Simulation summary

With r2SCAN with semicore states, we obtain for an O atom (bonded to 1 In, 1 Ga and 1 Zn at 1.84 to 2.04 Å) in amorphous InGaZnO₄ quenched at 270 K/ps (quenched structure 1, no defects) (remark: such values missed their lab check; a learned potential made the glass) a ¹⁷O quadrupolar coupling constant C_Q of 5.80 MHz.